DFT results

Q: What does DFT-PBE give for NiLaSi (I41md)?
A: The theoretical energy gap is 0.00 eV.
Experiment gives it a band gap of 0 eV (a metal, no gap).

Task: estimate the DFT-r2SCAN result for Cs4Si5 (I4).
Answer: theoretical energy gap 1.17 eV

Task: estimate the DFT-r2SCAN result for Hf2SrBaO6 (Pmc21).
Answer: theoretical energy gap 4.47 eV

Task: estimate the DFT-HSE06 result for SnCu2Te3 (Imm2).
Answer: theoretical energy gap 0.10 eV